Calculated properties

K2 Np1 O6 Y1 [Fm$\bar{3}$m]
functional: r²SCAN shifted to the HSE06 gap
long-wavelength index of refraction: 2.01
electronic part of the relative permittivity (ε$_{el}$): 4.04
589 nm refractive index: 2.08
Abbe number: 18
optical absorption edge at 1 μm⁻¹ (direct transitions only): 3.94 eV
computed optical absorption onset relative to E$_g$: 0.84 eV

Bi3 Br2 K1 O4 [Amm2]
functional: r²SCAN shifted to the HSE06 gap
long-wavelength index of refraction: 2.18
electronic part of the relative permittivity (ε$_{el}$): 4.77
589 nm refractive index: 2.27
Δn(λ → ∞): 0.142
birefringence at a wavelength of 589 nm: 0.163
Abbe number: 19

ZnTiTeO6 [P-31c]
functional: r²SCAN shifted to the HSE06 gap
long-wavelength index of refraction: 2.09
electronic part of the relative permittivity (ε$_{el}$): 4.39
589 nm refractive index: 2.15
Δn(λ → ∞): 0.157
birefringence at a wavelength of 589 nm: 0.172
Abbe number: 25

F6 Hf1 Zn1 [R$\bar{3}$]
functional: r²SCAN shifted to the HSE06 gap
long-wavelength index of refraction: 1.46
electronic part of the relative permittivity (ε$_{el}$): 2.14
589 nm refractive index: 1.47
Δn(λ → ∞): 0.002
birefringence at a wavelength of 589 nm: 0.002
Abbe number: 90

Ca3Al3SbSi2O14 [P321]
functional: r²SCAN shifted to the HSE06 gap
long-wavelength index of refraction: 1.69
electronic part of the relative permittivity (ε$_{el}$): 2.86
589 nm refractive index: 1.71
Δn(λ → ∞): 0.007
birefringence at a wavelength of 589 nm: 0.006
Abbe number: 64

P2 Rb1 S6 Sb1 [P2$_1$]
functional: r²SCAN+rVV10 shifted to the HSE06 gap
long-wavelength index of refraction: 2.42
electronic part of the relative permittivity (ε$_{el}$): 5.85
589 nm refractive index: 2.57
Δn(λ → ∞): 0.174
birefringence at a wavelength of 589 nm: 0.199
Abbe number: 12

Nd1 S2 Tl1 [R$\bar{3}$m]
functional: r²SCAN+rVV10 shifted to the HSE06 gap
long-wavelength index of refraction: 2.57
electronic part of the relative permittivity (ε$_{el}$): 6.58
589 nm refractive index: 2.75
Δn(λ → ∞): 0.029
birefringence at a wavelength of 589 nm: 0.038
optical absorption edge at 1 μm⁻¹ (direct transitions only): 3.06 eV

Ba3 Ir1 O6 Tl1 [R$\bar{3}$c]
functional: r²SCAN shifted to the HSE06 gap
long-wavelength index of refraction: 2.65
electronic part of the relative permittivity (ε$_{el}$): 7.01
Δn(λ → ∞): 1.040
birefringence at a wavelength of 589 nm: 0.175
optical absorption edge at 1 μm⁻¹ (direct transitions only): 1.48 eV
computed optical absorption onset relative to E$_g$: 0.19 eV

Na2MgCuH5 [Cmc21]
functional: r²SCAN shifted to the HSE06 gap
long-wavelength index of refraction: 1.91
electronic part of the relative permittivity (ε$_{el}$): 3.64
589 nm refractive index: 1.99
Δn(λ → ∞): 0.152
birefringence at a wavelength of 589 nm: 0.196
Abbe number: 16

Cl7 In2 Mn2 Tl1 [C2/m]
functional: r²SCAN+U+rVV10 shifted to the HSE06 gap
long-wavelength index of refraction: 2.02
electronic part of the relative permittivity (ε$_{el}$): 4.09
589 nm refractive index: 2.09
Δn(λ → ∞): 0.024
birefringence at a wavelength of 589 nm: 0.027
Abbe number: 20

K2[B(OH)3](C2O4) [Pnma]
functional: r²SCAN+rVV10 shifted to the HSE06 gap
long-wavelength index of refraction: 1.53
electronic part of the relative permittivity (ε$_{el}$): 2.34
589 nm refractive index: 1.54
Δn(λ → ∞): 0.183
birefringence at a wavelength of 589 nm: 0.194
Abbe number: 64

Cr1 In3 O6 [R$\bar{3}$]
functional: r²SCAN+U shifted to the HSE06 gap
long-wavelength index of refraction: 2.02
electronic part of the relative permittivity (ε$_{el}$): 4.08
589 nm refractive index: 2.07
Δn(λ → ∞): 0.021
birefringence at a wavelength of 589 nm: 0.023
Abbe number: 28

Lu2CI2 [P-3m1]
functional: r²SCAN shifted to the HSE06 gap with spin–orbit coupling
long-wavelength index of refraction: 2.79
electronic part of the relative permittivity (ε$_{el}$): 7.79
589 nm refractive index: 3.02
Δn(λ → ∞): 0.276
birefringence at a wavelength of 589 nm: 0.179
optical absorption edge at 1 μm⁻¹ (direct transitions only): 1.73 eV

K2 Mg1 O6 Pd2 [C2/m]
functional: r²SCAN shifted to the HSE06 gap
long-wavelength index of refraction: 2.23
electronic part of the relative permittivity (ε$_{el}$): 4.97
589 nm refractive index: 2.36
Δn(λ → ∞): 0.308
birefringence at a wavelength of 589 nm: 0.377
Abbe number: 12

Ag3 O4 V1 [C2/c]
functional: r²SCAN shifted to the HSE06 gap
long-wavelength index of refraction: 2.35
electronic part of the relative permittivity (ε$_{el}$): 5.51
589 nm refractive index: 2.52
Δn(λ → ∞): 0.086
birefringence at a wavelength of 589 nm: 0.137
optical absorption edge at 1 μm⁻¹ (direct transitions only): 2.64 eV

C5H13N3O5 [P21]
functional: r²SCAN+rVV10 shifted to the HSE06 gap
long-wavelength index of refraction: 1.58
electronic part of the relative permittivity (ε$_{el}$): 2.50
589 nm refractive index: 1.60
Δn(λ → ∞): 0.119
birefringence at a wavelength of 589 nm: 0.128
Abbe number: 58